When the GaY3N2 (10-10) surface (P63/mmc, #194) is calculated with r2SCAN+rVV10, the electron work function is 2.66 eV.